Computed values

[r2SCAN+SOC] TlAgThSe₃ in Cmcm, No. 63: valence spin splitting = 0.00 meV, valence spin splitting coefficient α = 0.00 eV Å, conduction spin splitting = 0.00 meV, conduction spin splitting coefficient α = 0.00 eV Å
[r2SCAN+SOC] SrCd2Sb2 in P-3m1: valence spin splitting = 0.00 meV, valence spin splitting coefficient α = 0.00 eV Å, conduction spin splitting = 0.00 meV, conduction spin splitting coefficient α = 0.00 eV Å
[r2SCAN+SOC] FrGaHP3O10 in C2: valence spin splitting = 14 meV, valence spin splitting coefficient α = 0.05 eV Å, conduction spin splitting = 0.00 meV
[r2SCAN+SOC] Na₂CdZrS₄ in P2/m, No. 10: valence spin splitting = 0.00 meV, valence spin splitting coefficient α = 0.00 eV Å, conduction spin splitting = 0.00 meV, conduction spin splitting coefficient α = 0.00 eV Å
[r2SCAN+SOC] CsBe₂ScF₈ in R3̄, No. 148: valence spin splitting = 0.00 meV, valence spin splitting coefficient α = 0.00 eV Å, conduction spin splitting = 0.00 meV, conduction spin splitting coefficient α = 0.00 eV Å
[r2SCAN+SOC] Cd₂PtO₄ in Pbam, No. 55: valence spin splitting = 0.00 meV, valence spin splitting coefficient α = 0.00 eV Å, conduction spin splitting = 0.00 meV, conduction spin splitting coefficient α = 0.00 eV Å
[r2SCAN+SOC] Sr₆ZnNb₂O₁₂ in C2/m, No. 12: valence spin splitting = 0.00 meV, valence spin splitting coefficient α = 0.00 eV Å, conduction spin splitting = 0.00 meV, conduction spin splitting coefficient α = 0.00 eV Å
[r2SCAN+SOC] InTe in R3m, No. 160: valence spin splitting = 0.00 meV, valence spin splitting coefficient α = 0.15 eV Å, conduction spin splitting = 17 meV, conduction spin splitting coefficient α = 0.68 eV Å
[r2SCAN+SOC] AgTiPS₅ in P1̄, No. 2: valence spin splitting = 0.00 meV, valence spin splitting coefficient α = 0.00 eV Å, conduction spin splitting = 0.00 meV, conduction spin splitting coefficient α = 0.00 eV Å
[r2SCAN+SOC] Rb₂SrCeBr₈ in P2/m, No. 10: valence spin splitting = 0.00 meV, valence spin splitting coefficient α = 0.00 eV Å, conduction spin splitting = 0.00 meV, conduction spin splitting coefficient α = 0.00 eV Å
[r2SCAN+SOC] NaLiNb₂Se₄ in P3̄m1, No. 164: valence spin splitting = 0.00 meV, valence spin splitting coefficient α = 0.00 eV Å, conduction spin splitting = 0.00 meV, conduction spin splitting coefficient α = 0.00 eV Å
[r2SCAN+SOC] BaHfSe2S in P4/mmm: valence spin splitting = 0.00 meV, valence spin splitting coefficient α = 0.00 eV Å, conduction split off energy = 0.23 eV, conduction spin splitting = 0.00 meV, conduction spin splitting coefficient α = 0.00 eV Å
[r2SCAN+SOC] CoSnS in P21/c: valence spin splitting = 0.00 meV, valence spin splitting coefficient α = 0.00 eV Å, conduction spin splitting = 0.00 meV, conduction spin splitting coefficient α = 0.00 eV Å
[r2SCAN+SOC] CsGaCl₃ in P1̄, No. 2: valence spin splitting = 0.00 meV, valence spin splitting coefficient α = 0.00 eV Å, conduction spin splitting = 0.00 meV, conduction spin splitting coefficient α = 0.00 eV Å
[r2SCAN+SOC] C₂₂H₁₆N₂ in P1̄, No. 2: valence spin splitting = 0.00 meV, valence spin splitting coefficient α = 0.00 eV Å, conduction spin splitting = 0.00 meV, conduction spin splitting coefficient α = 0.00 eV Å
[r2SCAN+SOC] C₂H₄NaO₆P in P2/c, No. 13: valence spin splitting = 0.00 meV, valence spin splitting coefficient α = 0.00 eV Å, conduction spin splitting = 0.00 meV, conduction spin splitting coefficient α = 0.00 eV Å
[r2SCAN+SOC] C₁₂H₁₂Cl₆Cu₂Zr in P2₁/m, No. 11: valence spin splitting = 0.00 meV, valence spin splitting coefficient α = 0.00 eV Å, conduction spin splitting = 0.00 meV, conduction spin splitting coefficient α = 0.00 eV Å
[r2SCAN+SOC] Li₂C₂O₂N₈·4H₂O in P1̄, No. 2: valence spin splitting = 0.00 meV, valence spin splitting coefficient α = 0.00 eV Å, conduction spin splitting = 0.00 meV, conduction spin splitting coefficient α = 0.00 eV Å
[r2SCAN+SOC] RbPaSnS₄ in Imma, No. 74: valence spin splitting = 0.00 meV, valence spin splitting coefficient α = 0.00 eV Å, conduction spin splitting = 0.00 meV, conduction spin splitting coefficient α = 0.00 eV Å
[r2SCAN+SOC] RbK3Cl4 in Pm-3m: valence spin splitting = 0.00 meV, valence spin splitting coefficient α = 0.00 eV Å, conduction spin splitting = 0.00 meV, conduction spin splitting coefficient α = 0.00 eV Å
[r2SCAN+SOC] K3VO(CO3)(O2)2 in Cm: valence spin splitting = 0.00 meV, conduction spin splitting = 0.00 meV
[r2SCAN+SOC] C₄H₁₂N₁₀O₈ in P1̄, No. 2: valence spin splitting = 0.00 meV, valence spin splitting coefficient α = 0.00 eV Å, conduction spin splitting = 0.00 meV, conduction spin splitting coefficient α = 0.00 eV Å
[r2SCAN+SOC] ordered RbI₀.₂Br₀.₈ in Immm, No. 71: valence spin splitting = 0.00 meV, valence spin splitting coefficient α = 0.00 eV Å, conduction spin splitting = 0.00 meV, conduction spin splitting coefficient α = 0.00 eV Å
[r2SCAN+SOC] Ag₂CuCl₂F in Cmc2₁, No. 36: valence spin splitting = 10 meV, conduction spin splitting = 0.00 meV
[r2SCAN+SOC] Cs₂TlRhBr₆ in Fm3̄m, No. 225: valence spin splitting = 0.00 meV, valence spin splitting coefficient α = 0.00 eV Å, conduction spin splitting = 0.00 meV, conduction spin splitting coefficient α = 0.00 eV Å
[r2SCAN+SOC] Ba2Sr3CaMg2Si4O16 in Pm: valence spin splitting = 2 meV, conduction spin splitting = 0.00 meV
[r2SCAN+SOC] Al2GeO5 in Cmcm: valence spin splitting = 0.00 meV, valence spin splitting coefficient α = 0.00 eV Å, conduction spin splitting = 0.00 meV, conduction spin splitting coefficient α = 0.00 eV Å
[r2SCAN+SOC] Rb₂TeI₂Br₄ in I4/m, No. 87: valence spin splitting = 0.00 meV, valence spin splitting coefficient α = 0.00 eV Å, conduction spin splitting = 0.00 meV, conduction spin splitting coefficient α = 0.00 eV Å
[r2SCAN+SOC] Na₃ScU₂N₆ in C2/m, No. 12: valence spin splitting = 0.00 meV, valence spin splitting coefficient α = 0.00 eV Å, conduction spin splitting = 0.00 meV, conduction spin splitting coefficient α = 0.00 eV Å
[r2SCAN+SOC] Rb₂Sc₂TiS₆ in C2/m, No. 12: valence spin splitting = 0.00 meV, valence spin splitting coefficient α = 0.00 eV Å, conduction spin splitting = 0.00 meV, conduction spin splitting coefficient α = 0.00 eV Å
[r2SCAN+SOC] Rb2CeY2S6 in C2/m: valence spin splitting = 0.00 meV, valence spin splitting coefficient α = 0.00 eV Å, conduction spin splitting = 0.00 meV, conduction spin splitting coefficient α = 0.00 eV Å
[r2SCAN+SOC] Ba2CeZrS6 in P21/c: valence spin splitting = 0.00 meV, valence spin splitting coefficient α = 0.00 eV Å, conduction spin splitting = 0.00 meV, conduction spin splitting coefficient α = 0.00 eV Å